Calculated properties

Sn₃SSe₅ in P31m, 2D sheet, 2L by rev-vdW-DF2 (remark: doubtful) → conduction band minimum below the vacuum level 5.60 eV
1T-hafnium diselenide in P-3m1, 2D sheet, 2L by LDA → conduction band minimum below the vacuum level 5.31 eV
chalcopyrite silver indium sulfide in I-42d, (110)-oriented surface, 4.2 Å slab by PBE → conduction band minimum below the vacuum level 4.09 eV
ordered Cd₀.₅Zn₀.₅S in R3m, (11-20)-oriented surface, 4.0 Å slab by PBE+D3(BJ) → conduction band minimum below the vacuum level 3.69 eV
gallium phosphide (GaP), (110)-oriented surface, 3.8 Å slab by PBEsol → conduction band minimum below the vacuum level 3.82 eV; vs measured: electron affinity 3.45 eV (single crystal, (110) face, cleaved surface, approximate preliminary value, photoemission)
ordered Ga₀.₅Al₀.₅As in Pmc2₁, (010)-oriented surface, 13.8 Å slab by PBEsol+D3(BJ) → conduction band minimum below the vacuum level 3.93 eV
ordered W₀.₅Mo₀.₅Se₂ in Pmma, 2D sheet, 2L by optB88-vdW → conduction band minimum below the vacuum level 4.01 eV
MgZn₂S₃ in R3m, (11-20)-oriented surface, 3.8 Å slab by r2SCAN+rVV10 → conduction band minimum below the vacuum level 2.94 eV
W3TeSe5, sheet by PBEsol (remark: doubtful) → conduction band minimum below the vacuum level 3.40 eV
Sb₆SSe₄Te₄ in Cm, 2D sheet, 1L nanosheet by r2SCAN+D3(BJ) (remark: doubtful) → conduction band minimum below the vacuum level 4.49 eV
beta-TaNO in P21/c, (010) surface, 10.1 Å film by PBEsol → conduction band minimum below the vacuum level 2.54 eV
BaSrZn2O2S2 in Amm2, (010) surface, 5.8 Å film by HSEsol → conduction band minimum below the vacuum level 2.31 eV
bismuth antimonide (BiSb) in R3m, (11-20)-oriented surface, 11.1 Å slab by HSEsol (remark: doubtful: the step to a band edge, which was taken from another method's bands, may not hold here) → conduction band minimum below the vacuum level 4.29 eV
In₃Ga₂P₄As in R3m, (11-20)-oriented surface, 4.1 Å slab by PBE → conduction band minimum below the vacuum level 3.60 eV
scheelite-type zirconium germanate, (001)-oriented surface, 10.5 Å slab by HSE06@PBE → conduction band minimum below the vacuum level 3.08 eV
ordered In₀.₅Al₀.₅Sb in R3m, (11-20)-oriented surface, 11.2 Å slab by MS2 → conduction band minimum below the vacuum level 4.19 eV